First-principles data

According to HSE06//r2SCAN+rVV10, 4H-SiC(0001), with one H on each top Si atom, after replacing 9.2 H per nm² by I (0.98 nm² cell) (remark: a rebuilt layer, which a real surface needn't reach; on the hexagonally stacked one of this polytype's two terraces; r2SCAN+rVV10 missed its lab check on level shifts) has a shift of the vacuum level from the unmodified surface (against the potential deep in the slab) of 0.89 eV.
At the r2SCAN ΔSCF on r2SCAN+rVV10 geometries level, a C atom (bonded to H and 2 C; one of 5 alike) of intact adsorbed aniline on clean Si$_{0.5}$Ge$_{0.5}$(100)-p(2×2) with buckled dimers (at a coverage of 0.82/nm²) (remark: not checked against measurements; one random arrangement of the alloy; less sure, as electrons probably drifted into a level that the hole pulls down) shows a core-level C 1s binding-energy shift (relative to C bonded to H and 2 C in gaseous aniline, a mean over 5 such atoms) of 0.16 eV and a final-state (screening) part of the C 1s shift (relative to C bonded to H and 2 C in gaseous aniline, a mean over 5 such atoms) of -1.51 eV.
At the r2SCAN+rVV10//rev-vdW-DF2 level, the reaction 1/2 [Cu(Me-amd)]2(g) + 1/2 AlI3(g) → Cu(s) + 1/2 AlI(g) + CH3CHNCH3(g) + HCN(g) + HI(g) (Me-amd: N,N'-dimethylacetamidinate) (remark: this method missed its lab check, putting depositions too far uphill) shows an electronic reaction energy of 3.32 eV, a reaction free energy with each gas at 1 bar (200 °C) of 1.14 eV, a reaction free energy with each gas at 1 bar (300 °C) of 0.75 eV and a reaction free energy with each gas at 1 bar (400 °C) of 0.36 eV.
At the HSE06 + transition-state theory with r2SCAN prefactors level, interstitial H in amorphous In2O3 (in cells of 150 atoms) (150-atom sample no. 1) (remark: a learned potential made the glass; the activation energy is too high, to judge by measurements on In-Ga-Zn oxides) shows an activation energy of the defect's diffusivity (charge +1, 100 to 400 °C) of 1.21 eV and a log10 of the diffusivity's Arrhenius prefactor in cm²/s (charge +1, 100 to 400 °C) of -1.3.
According to DD-r2SCAN, the complex formed by silicon on the hafnium site and titanium on the hafnium site in monoclinic HfO$_2$ (ground-state structure at each charge state q) (remark: not checked against measurements) has a relaxation volume (charge -1, Fermi level at the valence band top) of 1.0 Å³ and a relaxation volume (charge -1, Fermi level at the conduction band bottom) of -0.3 Å³.
At the TASK on r2SCAN geometries level, Ge (Fd-3m) with Cd on 1.56% of the Ge sites (6.8×10²⁰ cm⁻³) (periodic array of neutral dopants, at the undoped r2SCAN lattice, no spin-orbit coupling, conduction band edge taken at L) (remark: the same calculation in HSE06 missed its lab check; the band is ill-defined at some k-points; the Fermi level is uncertain) shows a rise of the absorption edge of 0.681 eV.
According to ωB97X-D3(BJ), the entrance-channel complex of the protolysis SnCl$_4$(g) + CH$_3$C(O)OH(g) → Sn(CH$_3$C(O)O)Cl$_3$(g) + HCl(g) (2S+1 = 1) has an entropy at 298 K and 1 bar relative to the separated reactants of -144.2 J/(mol K) and a total Hirshfeld charge on the first reactant's atoms of -0.15 e.
At the PBEsol ΔSCF on r2SCAN+rVV10 geometries level, a Cl atom (bonded to Nb) of intact adsorbed NbCl5 on bare RuAl(110) surface (at a coverage of 1.00/nm²) (remark: not checked against measurements; at best metastable, as a reacted form is lower; a charge-transfer final state, so the main line may lie higher) shows a core-level Cl 2p3/2 binding-energy shift (relative to Cl bonded to Nb in gaseous NbCl5, a mean over 5 such atoms, after adding the adsorbate-free surface's work function) of -3.61 eV.
According to ωB97M-V/C-PCM//B3LYP-D4, the conversion of SiHF$_2$(SiH$_3$) and HOCl to HCl and SiF$_2$(OH)(SiH$_3$) in an aqueous medium (pure water as a continuum only, non-dissociated solutes at 1 mol/L) (remark: checked against only a few measurements) has a Gibbs energy of reaction at 25 °C of -370.8 kJ/mol.
At the PBEsol + non-self-consistent spin-orbit coupling on rescaled r2SCAN geometries level, a free-standing 0.98 nm thick (100) film of Nb3Al (Pm-3n) (7 atomic layers, both faces Al/Nb-terminated) (remark: functionals differ widely on its moments) shows a density of states at the Fermi level of 1.41 states/(eV atom).
According to ωB97M-V/SMD//B3LYP-D4, the aqueous-phase H$_2$SO$_5$ oxidation of the SiH$_2$(OH)-SiH$_3$ cluster model of Si at its Si-Si bond (3 extra explicit H2O, preassociated etchant at 1 mol/L, multistep oxidation) (remark: this method missed its lab check) has a Gibbs energy of the reactant complex relative to the separated reactants (25 °C) of 17.9 kJ/mol, a Gibbs energy of the first transition state relative to the separated reactants (Si-O forms and H transfer, 25 °C) of 64.0 kJ/mol, a Gibbs energy of the intermediate relative to the separated reactants (adduct, 25 °C) of 45.2 kJ/mol, a Gibbs energy of the second transition state relative to the separated reactants (Si-O forms, Si-Si breaks, O-O breaks and 2 H transfers, 25 °C) of 86.8 kJ/mol and a Gibbs energy of the product complex relative to the separated reactants (25 °C) of -522.4 kJ/mol.
According to DD-r2SCAN, rhenium on the magnesium site in periclase (MgO) (ground-state structure at each charge state q) (remark: the supercell may bias an open shell's anisotropy; not checked against measurements) has a slope of the formation energy with tensile biaxial strain in the (001) plane (charge 0, minimum over orientations) of -71 meV/%, a slope of the formation energy with tensile biaxial strain in the (001) plane (charge 0, maximum over orientations) of -38 meV/%, a slope of the formation energy with tensile strain under uniaxial stress along [110] (charge 0, minimum over orientations) of -33 meV/% and a slope of the formation energy with tensile strain under uniaxial stress along [110] (charge 0, maximum over orientations) of -18 meV/%.
According to r2SCAN with a full core hole, an O atom (neighbours In at 2.07 Å (which has 5 O), In at 2.16 Å (5 O), In at 2.17 Å (5 O), In at 2.30 Å (5 O)) in In-Ga-Zn oxide (amorphous, 3:2:1 metal atomic ratio) (defect-free quenched configuration #6, spectral broadening 1 eV, measured ZnO peak used as the energy calibration standard) (remark: not checked against measurements; a learned potential made the glass) has a peak cross-section of the O K-edge absorption (1st of 2 peaks) of 1.20 Mb and a peak cross-section of the O K-edge absorption (2nd of 2 peaks) of 0.93 Mb.
According to PBE0-D3(BJ)//ωB97X-D3(BJ), the gas-phase reaction Mo(CO)5 + SiF(OH)(OSiH3)2 → MoH(OSiF(OSiH3)2)(CO)5 (second reactant: a molecular model of a silanol beside a fluoride; surface modeled: silica) (remark: not checked against measurements; the path may end in a higher isomer of the product) has a reaction enthalpy at 298 K of -7.0 kJ/mol.
At the HSE level, the complex formed by gallium on the hafnium site and silicon on the hafnium site in ordered Hf$_{0.5}$Zr$_{0.5}$O$_2$ (Pc, no. 7) (polar orthorhombic phase, Hf and Zr in alternate (001) planes, charge 0, spin 1/2, about C1 symmetry, nucleus: Si with 6 O at 1.74 to 1.91 Å, part of the defect, 1.74 Å from the atom with the most spin) (remark: a lower, rearranged state exists; the isotropic part lacks core polarization) shows an isotropic ²⁹Si hyperfine coupling a of 34.0 MHz and an axial ²⁹Si hyperfine coupling b (A∥ = a + 2b) of -0.86 MHz.
At the ωB97M-V//ωB97X-D3(BJ) level, gaseous Se(OH)(OtBu) (name: (tert-butoxo)(hydroxo)selenium) shows a change in the cation's energy on relaxing from the neutral's geometry of -0.45 eV.
According to PBEsol in Quantum ESPRESSO on r2SCAN+rVV10 geometries, an MFM capacitor at V = 0 (film: Pca21 ZrO$_2$ (001), both electrodes: Al (111)) (thickness 8 cation planes, fcc-Al strained in plane to the ferroelectric, atomically sharp interfaces, monodomain, polarization with respect to the cubic fluorite phase) (remark: not checked against measurements; the electrode is strained by up to 6.5%) has an out-of-plane electric field in the film (negative if it opposes the polarization) of 1.3 MV/cm.
At the DD-r2SCAN level, arsenic on the aluminum site in sapphire (Al$_2$O$_3$) (net spin moment: 1 μB for charge -1, 0 μB for charge -2) (remark: such values missed their lab check) shows an emission width at 0 K (electron capture at charge -1) of 0.65 eV and an emission width at 0 K (hole capture at charge -2) of 0.69 eV.
According to CCSD(T)//ωB97X-D3(BJ), the gas-phase ion-pair formation e⁻ + GeMe3Et → GeMe2Et⁺ + CH3⁻ + e⁻ (remark: not checked against measurements) has a thermochemical threshold energy at 0 K of 9.67 eV.
According to LAK on r2SCAN geometries, an O atom (of a hydroxyl; neighbours Ga at 1.87 Å (which has 4 O), Zn at 2.02 Å (4 O); H at 0.970 Å; 0.97 Å from the defect) at interstitial H (charge +1; as a hydroxyl; nearest metals Ga at 2.5 Å, Zn at 2.5 Å, Zn at 2.6 Å, In at 2.8 Å and Ga at 3.0 Å) in In-Ga-Zn oxide (amorphous, 1:2:1 metal atomic ratio) (remark: such values missed their lab check; a learned potential made the glass; the sign means little, as η is near 1) has a quadrupole coupling C_Q of ¹⁷O of -7.25 MHz and a field-gradient asymmetry η of 0.93.
According to HISS, an O vacancy with added S near the interface of amorphous Al2O3 on amorphous InGaZnO4 (5.1 Å into the amorphous Al2O3 from interface 1) (remark: one site in one model; a nearby site is lower; a lower state of another sort isn't counted; a lower structure may be missing; the passivant doesn't stay bonded at the defect; the defect moves or rebonds away from this site; an unsure charge correction; not checked against measurements) has a binding energy (positive if bound) relative to a free S atom (Fermi level at the VBM of amorphous InGaZnO4) of 9.68 eV.
At the r2SCAN+rVV10 level, polar orthorhombic Hf$_{0.5}$Zr$_{0.5}$O$_2$ with Ti substituting for 12.5% of the cations ((111)-oriented film at 0% biaxial strain, single Hf$_{14}$Zr$_{14}$Ti$_4$O$_{64}$ special quasirandom structure, lowest unconstrained polarization-switching path found for 32 formula units) shows a volume per cation site (at the transition state) of 33.34 Å³ and a calculated band gap (at the transition state) of 3.68 eV.
According to rev-vdW-DF2, the dissociation of adsorbed CH$_3$CH$_2$C into adsorbed CH$_3$CHC and H on the Si/Ti-terminated Ti$_5$Si$_3$(0001) surface (remark: not checked against measurements; the program warned about an electronic state) has a reaction energy (each species adsorbed separately) of -0.86 eV.
At the r²SCAN level, an O atom (bonded to 1 Ga and 3 Zn; 3.88 Å from the defect) at interstitial H (charge -1; as H on metal; nearest metals Zn at 1.7 Å, Zn at 1.8 Å, Zn at 1.9 Å, Zn at 2.6 Å and Zn at 3.3 Å) in amorphous gallium zinc oxide with an atomic Ga:Zn ratio of 1:2 (remark: not checked against measurements; a learned potential made the glass; usually not the lowest form at this charge; without the cell's charged background, about 0.2 eV higher per unit of positive charge; with the core hole its sign may differ) shows an initial-state O 1s binding-energy shift (relative to its element's mean in the defect-free film) of 0.44 eV and an initial-state O 1s binding-energy shift (relative to the same atom without the defect) of 0.02 eV.
At the PW6B95-D3(BJ)//ωB97X-D3(BJ) level, the metathesis reaction WO(CH$_3$)$_3$Cl + Al(CH$_3$)$_3$ → WO(CH$_3$)$_4$ + Al(CH$_3$)$_2$Cl in the gas phase (remark: not checked against measurements) shows a reaction enthalpy at 298 K of -1.4 kJ/mol.
At the TASK on r2SCAN+rVV10 geometries level, FE Hf$_{0.5}$Zr$_{0.5}$O$_2$(111) (Pca2_1) between (111)-oriented iridium plates with no voltage across them (6 cation planes thick, ordered alloy, fcc Ir strained to fit the film, abrupt single-domain model, polarization counted from cubic fluorite, with 1/2 F added for each outermost cation at its top interface, polarized away from the top interface) (remark: not checked against measurements) shows an out-of-plane electric field in the film (negative if it opposes the polarization) of -0.3 MV/cm.
At the GGA-PBEsol level, the band of the skeletal bend at Ni bonded to three C and three Rh (mixed with the skeletal bend at C bonded to Ni and O; Rh-C stretch of C bonded to Ni, O and Rh; one mode per cell) at the reacting site after the step Ni(CO)4 → Ni(CO)3* + CO* on pristine Rh(111) slab (1.0 nm² surface cell) (remark: such values missed their lab check in r2SCAN+rVV10; the product may have lower forms) shows a harmonic wavenumber of 484 cm-1.
According to ωB97X-D3(BJ), gaseous Sn(N(CH3)2)3Cl has a dipole moment of 1.66 D.
At the r2SCAN+rVV10 level, an N atom (bonded to N and O) of intact adsorbed N2O on bare (0001) β-Si$_3$N$_4$ (at a coverage of 0.67/nm²) (remark: the surface is metastable, as it has a lower form) shows a bond length N-N of 1.26 Å, a bond length N-O of 1.38 Å and a height above the adsorbate-free surface's top heavy atom of 1.4 Å.
At the r²SCAN level, B on Ga's site next to Li on Ga's site in wurtzite GaN (P63mc) (charge -1, C1 symmetry, local vibrational mode: the 3rd highest of 9, mostly of atoms other than the defect's B and Li, in a phonon gap) shows a share of the mode's kinetic energy (on an N 1.96 Å from the defect's Li, the higher in share of 2 such) of 0.25, a share of the mode's kinetic energy (on an N 1.97 Å from the defect's Li) of 0.24, a share of the mode's kinetic energy (on an N 1.96 Å from the defect's Li, the lower in share of 2 such) of 0.19, a share of the mode's kinetic energy (on a nearby N) of 0.07 and a share of the mode's kinetic energy (on the defect's Li) of 0.02.
According to r2SCAN on HSE06 geometries, chlorine in an interstitial position in c-Si (charge 0, spin 1/2, about C2 symmetry, nucleus: Si with 4 Si at 2.36 Å, 5.04 Å from the atom with the most spin, mean of 2 alike) (remark: the cell is far too small for this state; sensitive to the k-mesh; rough, as it's sensitive to the k-mesh; the isotropic part lacks core polarization) has an isotropic ²⁹Si hyperfine coupling a of -13.8 MHz and an axial ²⁹Si hyperfine coupling b (A∥ = a + 2b) of -0.24 MHz.
According to r²SCAN, a Ge vacancy near the interface of Al2O3 on Ge(001) (3.3 Å into the Ge from interface 1, the upper (001) face of Ge against Al2O3, at a site bonded to 4 Ge) (remark: one site in one model; includes a wider rearrangement of the stack; the defect moves or rebonds away from this site; its rebonding leaves an atom further out short of a bond; not converged with the cell's size; a charge may be bound only by the small cell; the same calculation in HSE06 missed its lab check) has an effective correlation energy U (charge -1) of 0.02 eV.